First-principles data

compound & space group & case & theory & remark & result & experimental value \\
\hline
triclinic SrMg$_{5}$TeSe$_{5}$ & P1 & - & r2SCAN meta-GGA & - & reciprocal of the direction-averaged inverse hole effective mass 0.468 mₑ; E$_{mix}$ (ref. SrMg$_{5}$Te$_{6}$ and SrMg$_{5}$Se$_{6}$, both C2/m) 16.69 meV atom⁻¹ & - \\
(001) monoclinic Al$_{2}$V$_{2}$O$_{7}$ surface & C2/c & 9.7-Å-thick slab & r2SCAN meta-GGA & - & calculated E$_{gap}$ 0.52 eV & - \\
monoclinic Cu$_{2}$HfSe$_{2}$Te & C2/m & - & r2SCAN meta-GGA & - & effective mass of electrons 0.74 mₑ & - \\
MoPd2 & R-3m & (0001) surface, 13.5 Å film & HSE06 hybrid DFT & - & density of states N(E) averaged over approximately E$_{F}$ ± 0.2 eV 0.829 states/eV per atom & - \\
monoclinic Al$_{7}$P$_{5}$As$_{2}$ & Cm & substitutional In on the Al site (site 6 of 7), 1 out of 21 & ωB97X & doubtful: the run may have ended in a false, metastable or unconverged electronic or spin state & calculated width of the largest electronic gap close to E$_{F}$ 6.768 eV; calculated energy of the lowest unoccupied state relative to the highest occupied state 6.768 eV & - \\
tetragonal Ag$_{3}$SiTe$_{4}$ & I$\bar{4}$2m & substitutional Ga on the Si site, 1 out of 5 & r²SCAN+SOC & doubtful: it includes the strain energy of another functional's geometry & substitution energy E$_{sub}$ -0.47 eV & - \\
orthorhombic Pt$_{4}$CoZn$_{3}$ & Fmmm & - & r2SCAN meta-GGA & - & density of states N(E) averaged over approximately E$_{F}$ ± 0.4 eV 0.431 states/eV per atom; spin polarisation near the Fermi level -41.73 %; maximum site-projected spin moment 2.153 μB & - \\
cubic Cs$_{2}$KIrH$_{6}$ & Fm$\bar{3}$m & neutral vacancy on the Cs sublattice, 40-atom supercell, referenced to the pure elements & vdW-DF2 & - & E$_{form}$ 3.02 eV & - \\
stannite Cu$_{2}$ZnSiTe$_{4}$ & - & substitutional Ti on the Zn site, 1 out of 5 & vdW-DF2 & doubtful: the moment doesn't fit the electron count, so bands are partly filled on this k-mesh & net spin magnetic moment per cell 1.698 μB; maximum site-projected spin moment 1.240 μB & - \\
(101) tetragonal Ca$_{2}$Mg$_{3}$La surface & P4/mmm & 11.1-Å-thick slab & HSE06 hybrid DFT & - & WF 3.03 eV & - \\
Sn3S4Se2 & - & neutral Se vacancy in a sheet, 27-atom cell, from the pure elements & rSCAN & doubtful: it includes the strain energy of another functional's geometry & E$_{form}$ 1.70 eV & - \\
HfGe & - & (001) film, approx. thickness 10 Å, Pb instead of the outermost Ge & WC & - & density of states N(E) averaged over approximately E$_{F}$ ± 0.2 eV 0.621 states/eV per atom & - \\
monoclinic Fe$_{2}$Co$_{2}$Al$_{7}$ & C2/m & - & DFT (PBEsol) & - & density of states N(E) averaged over approximately E$_{F}$ ± 0.4 eV 0.598 states/eV per atom; spin polarisation near the Fermi level -14.34 %; maximum site-projected spin moment 0.944 μB & - \\
orthorhombic Ba$_{2}$AuSn$_{3}$ & Fmmm & substitutional Sb on the Sn site (site 1 of 2), 1 out of 12 & r²SCAN+SOC & doubtful: it includes the strain energy of another functional's geometry & substitution energy E$_{sub}$ -0.24 eV & - \\
orthorhombic BaBF$_{5}$ & Pmn2$_{1}$ & - & r²SCAN+SOC & doubtful: it includes the strain energy of another functional's geometry & E$_{f}$ -3.65 eV atom⁻¹ & - \\
monoclinic FeF$_{2}$ & C2/m & - & HSE06 hybrid DFT & not the ground state; doubtful: it includes the strain energy of another functional's geometry & E$_{f}$ -2.48 eV atom⁻¹ & FeF2 (P42/mnm): formation enthalpy -2.457 eV/atom (298 K) \\